First-principles data

We ran r2SCAN on HSE06 geometries on Sr on the Hf site in monoclinic HfO2 (charge -1, spin 1/2, about C1 symmetry, nucleus: O with 1 O at 2.09 Å and 4 Hf at 2.18 to 2.43 Å, 2.09 Å from the atom with the most spin) (remark: this charge is never the stable one) and found that its ¹⁷O NQCC is -6.07 MHz and its Voronoi spin population of the atom is 0.399 electrons.
We ran r2SCAN ΔSCF on r2SCAN+rVV10 geometries on a Si atom (in C8H24GeO2SbSi2; bonded to 3 C and Sb; one of 2 alike) of the adsorbed product of the step O-Ge(OMe)3* + Sb(SiMe3)3 → O-Ge(OMe)2(Sb(SiMe3)2)* + SiMe3(OMe) (earlier: Ge(OMe)4 binds at O-H and loses OMe as MeOH) on α-cristobalite SiO2(101) surface with 4.9 single silanol groups per nm² (0.61 nm⁻² coverage) (remark: not checked against measurements; the product may have lower forms; less sure, as electrons probably drifted into a level that the hole pulls down) and found that its core-level Si 2p3/2 binding-energy shift (relative to Si bonded to 3 C and Sb in gaseous Sb(SiMe3)3) is 0.51 eV and its final-state (screening) part of the Si 2p3/2 shift (relative to Si bonded to 3 C and Sb in gaseous Sb(SiMe3)3) is -0.51 eV.
We ran HSE06 on r2SCAN geometries on an O atom (bonded to 2 In and 2 Ga at 1.83 to 2.22 Å) in amorphous In-Ga-Zn oxide (In:Ga:Zn = 3:2:1) (defect-free, quenched sample 5) (remark: such values missed their lab check; a learned potential made the glass) and found that its NQCC C_Q for ¹⁷O is -3.08 MHz.
We ran r2SCAN+rVV10//rev-vdW-DF2 on the reaction Ir(CH2CHCHCH2)(Cp)* → Ir(CH2CHCCH2)(Cp)* + H* on Ir(111) precovered with 5.6 CO per nm² (surface cell area 1.61 nm²) (remark: the same calculation in rev-vdW-DF2 missed its lab check on clean surfaces' barriers; the barrier may be too low, as DFT didn't follow the whole path; any barrier to entering the layer is left out; the saddle is mainly another motion than the bond's breaking) and found that its energy of the activated complex relative to the reactant in the gas phase is -1.03 eV.
We ran r2SCAN on r2SCAN+rVV10 geometries on the reaction Si-CH3 + HBr → Si-Br + CH4 of one molecule with one Si-CH3 bond in amorphous SiC:H with a hydrogen content of 42 at.% (simulation cell Si40C44H60) (attack at Si in 4-fold C coordination, breaking a typical 1.86 Å bond to C, which has 3 H and 1 Si nearest neighbors and bond angles of 107°, 113° and 114° with that bond) (remark: the same calculation in r2SCAN+rVV10 missed its lab check on reaction energies; the glass is a bond-switching model) and found that its overall reaction energy from the separated molecule and glass to the reacted glass and gaseous by-product (negative if exothermic) is -1.14 eV.
When a substitutional Ni atom in diamond-cubic Ge (neutral charge state, defect density 1×10²⁰ cm⁻³) is calculated with r2SCAN + T-matrix and Boltzmann transport (remark: this method missed its lab check; rough, as its electronic state depends on the k-points), the average inverse phonon lifetime due to defects at 0.5 THz is 3.6 ns⁻¹, the average inverse phonon lifetime due to defects at 1 THz is 550 ns⁻¹, the average inverse phonon lifetime due to defects at 1.5 THz is 46 ns⁻¹, the average inverse phonon lifetime due to defects at 2 THz is 50 ns⁻¹, the average inverse phonon lifetime due to defects at 3 THz is 86 ns⁻¹ and the average inverse phonon lifetime due to defects at 4 THz is 16 ns⁻¹.
We ran r2SCAN+rVV10 on an O atom (bonded to C and Ti, and to Si of the surface; one of 3 alike) of intact adsorbed Ti(OMe)4 on bare CoSi2(111), ending in a Si-Co-Si trilayer (coverage 0.91 per nm²) and found that its O–C bond length is 1.44 angstrom, its O–Ti bond length is 1.96 angstrom, its interatomic distance of the O-Si bond (adsorbate to substrate) is 1.78 angstrom and its height z (z = 0 at the top heavy atom of the adsorbate-free surface) is 1.7 angstrom.
When an intermediate species in the vapor-phase ligand exchange of Ga(C2H5)2F with Zn(C2H5)2 producing Ga(C2H5)3 and Zn(C2H5)F (spin multiplicity 1, containing both the breaking and the forming bonds) is calculated with r2SCAN-D4//ωB97X-D3(BJ) (remark: not checked against measurements), the enthalpy change from the free reactants at 298 K is -72.5 kJ mol⁻¹.
When an O atom (of a hydroxyl; neighbours Zn at 2.02 Å (which has 4 O), In at 2.21 Å (6 O), In at 2.42 Å (5 O); H at 0.986 Å; 0.99 Å from the defect) at interstitial H (charge -1; as a hydroxyl; nearest metals Zn at 2.5 Å, Zn at 2.5 Å, Zn at 2.6 Å, Zn at 2.7 Å and In at 2.9 Å) in non-crystalline In-Zn oxide of metal composition In:Zn = 1:5 is calculated with HSE06 ΔSCF on r2SCAN geometries (remark: a learned potential made the glass; it may ionize in a larger cell; metals trap two of the electrons, and in HSE06 such forms are almost never as stable as charge +1; includes a lasting rearrangement of the glass; without the cell's charged background, about 0.2 eV higher per unit of positive charge), the O 1s chemical shift in binding energy, referenced to the average of all O sites in the defect-free film is 1.34 eV.
When Hf on Al's site next to O on N's site in wurtzite AlN (P63mc) (charge 0, Cs symmetry, atom: the defect's O, with 3 Al and 1 Hf as neighbours) is calculated with HSE06 at r2SCAN's lattice, the Einstein frequency along the stiffest axis (all other atoms fixed) is 691 1/cm.
When Mo on Al's site in alpha-Al2O3 (R-3c) (charge +2, spin 1/2, about C1 symmetry) is calculated with DD-PBE0 on HSE06 geometries, the spin population summed over all Al atoms is 0.02 electrons, the spin population summed over all Mo atoms is 0.79 electrons and the spin population summed over all O atoms is 0.19 electrons.
We ran r2SCAN on a Zn atom (bonded to 5 O at 1.95 to 2.27 Å) in amorphous Ga-Zn oxide (Ga:Zn = 1:1) (defect-free, quenched sample 7) (remark: such values missed their lab check; a learned potential made the glass) and found that its C_Q (e²qQ/h) of ⁶⁷Zn is -18.8 MHz and its electric field gradient asymmetry parameter is 0.68.
When Al(CH3)2Cl adsorbed on the mixed aluminum/cobalt-terminated (110) face of CoAl already covered with 6.6 CO species per square nanometer (surface cell area 0.91 nm²) is calculated with r2SCAN+rVV10//rev-vdW-DF2 (remark: the same calculation in rev-vdW-DF2 missed its lab check on clean surfaces; an adsorbed state may be short-lived; it may split as it lands; the slab's lower magnetic state isn't used; it binds differently on the clean surface), the change in adsorption energy relative to the clean surface (positive = weaker binding) is 0.60 eV.
When O_i near the SiO2/4H-SiC interface on the polar c-plane faces (interface 2, SiO2 against the C face ((000-1)) of 4H-SiC, 4.9 Å into the 4H-SiC, bonded to 1 C and 2 Si when charged +2, to 3 Si when charged -2) is calculated with HISS (remark: one site in one model; the same calculation in HSE06 missed its lab check), the defect level (+1/0) above EV of 4H-SiC is 0.56 eV and the defect level (0/-2) above EV of 4H-SiC is 3.19 eV.
We ran DD-PBE0 on HSE06 geometries on Cu on Ge's site in rutile GeO2 (P42/mnm) (charge -2, spin 1/2, about C2h symmetry, nucleus: O with 2 Ge at 1.80 to 1.81 Å and 1 Cu at 2.00 Å, 2.0 Å from the atom with the most spin, mean of 2 alike) (remark: the sign means little, as η is near 1) and found that its ¹⁷O NQCC is -7.19 MHz.
When Sc in place of one Al atom 5.8 Å below the Al-terminated RuAl(100) surface is calculated with r2SCAN+rVV10 on rescaled rev-vdW-DF2 geometries (remark: the same calculation in rev-vdW-DF2 missed its lab check on pure metals), the Sc_Al defect formation energy with chemical potentials from solid Sc and solid Al is 0.36 eV.